DFT results

When Zr2MoO7 (space group P-1, #2) is calculated with r²SCAN+rVV10, the E_f is -3.05 eV atom⁻¹. When Ti15FeC16 (space group Im-3m, #229) is calculated with r²SCAN (remark: the magnetic order is undecided), the total magnetic moment per atom is 0.08 μ_B/atom. When Ti2In2N (space group R-3m, #166) is calculated with r²SCAN, the total magnetic moment per atom is 0.00 μ_B/atom. We ran PET-MAD, harmonic, on a structure that the potential relaxed and DFT didn't on ScGaO (space group P-3, #147) and found that its lowest zone-center optical phonon frequency (MLIP, imaginary shown as negative) is 23 cm-1, its highest zone-centre mode wavenumber from an ML force field neglecting LO/TO splitting is 665 cm-1, its minimum phonon frequency over cell-doubling q-points with a machine-learned interatomic potential (negative values denote imaginary frequencies) is 12 cm-1, its most negative phonon frequency (MLIP, 0 if no imaginary modes) is 0 cm-1, its maximum phonon frequency (machine-learning potential) is 665 cm-1 and its average phonon frequency from a machine-learning interatomic potential is 264 cm-1. When CrReF7 (space group P21, #4) is calculated with r²SCAN+U+rVV10, the E_f is -2.51 eV atom⁻¹. When ReFePt2 (space group I4/mmm, #139) is calculated with r²SCAN, the G-modulus is 113 GPa and the E-modulus is 297 GPa. When Sr2AlSbO5 (space group P21, #4) is calculated with r²SCAN, the E_f is -2.71 eV atom⁻¹. We ran a fit to the RPA's screening (on r²SCAN's bands) on ZnAl2Se4 (space group C2/m, #12) and found that its inverse screening length is 1.25 Å⁻¹. When CaCu3Ge2V2O12 (space group Pn-3) is calculated with r²SCAN, the E_f is -1.91 eV atom⁻¹. We ran r²SCAN on Fe3Ge (space group Immm, #71) and found that its anisotropy field μ0H_A (self-consistent r2SCAN) is 0.7 T, its dimensionless magnetic hardness calculated self-consistently with r²SCAN is 0.45, its (BH)max upper limit (r2SCAN, self-consistent) is 649 kJ/m³ and its r²SCAN-calculated μ_0M_s is 1.84 T. We ran the RPA on a second structure type (on r²SCAN's orbitals) on NaSrSb (space group F-43m) (type: ZrBeSi) and found that its ΔE_RPA (ZrBeSi-type phase − this phase) is 14 meV atom⁻¹. When MnSi2 (space group P4/mmm, #123) is calculated with r²SCAN, the total magnetic moment per atom is 0.00 μ_B/atom. We ran r²SCAN on Sc2BeC2 (space group I4/mmm) and found that its E_f is -0.50 eV atom⁻¹. We ran r²SCAN on LiPd4Be3 (space group Im-3m, #229) and found that its crystallographic density D_x is 8.44 g cm⁻³, its E_coh per atom is 4.25 eV atom⁻¹ and its total DOS at the Fermi energy is 0.146 per eV per atom. We ran HSE on BaSiF6 (space group R-3m, #166) and found that its calculated bandgap is 10.30 eV. We ran HSE06+D3 on Ti2OSe2 (space group P63/m, #176) (remark: the magnetic order is undecided) and found that its largest local moment is 0.68 Bohr magnetons and its J_s is 0.00 T.